Simulation summary

ordered Mg₀.₅Hg₀.₅Te (R3m) by r²SCAN+rVV10 and r²SCAN (remark: signs depend on the cell's orientation) => piezoelectric stress coefficient e15 0.01 C/m2, piezoelectric stress coefficient e22 0.11 C/m2, piezoelectric stress coefficient e31 0.09 C/m2, piezoelectric stress coefficient e33 -0.20 C/m2
In₄Sn₃O₁₂ (P1) by r2SCAN (remark: signs depend on the cell's orientation) => piezoelectric stress coefficient e21 0.07 C/m2, piezoelectric stress coefficient e22 0.00 C/m2, piezoelectric stress coefficient e23 0.07 C/m2, piezoelectric stress coefficient e24 0.07 C/m2, piezoelectric stress coefficient e25 -0.01 C/m2, piezoelectric stress coefficient e26 0.04 C/m2
BiInO₃ (Pna2₁) by r2SCAN (remark: signs depend on the cell's orientation) => piezoelectric stress coefficient e15 0.13 C/m2, piezoelectric stress coefficient e24 -0.54 C/m2, piezoelectric stress coefficient e31 0.44 C/m2, piezoelectric stress coefficient e32 0.94 C/m2, piezoelectric stress coefficient e33 2.87 C/m2
Sr3YCr2O8 (P1) by r²SCAN+U and HSE06 (remark: signs depend on the cell's orientation) => piezoelectric stress coefficient e11 -0.62 C/m2, piezoelectric stress coefficient e12 -0.14 C/m2, piezoelectric stress coefficient e13 -0.22 C/m2, piezoelectric stress coefficient e14 0.02 C/m2, piezoelectric stress coefficient e15 0.28 C/m2, piezoelectric stress coefficient e16 -0.02 C/m2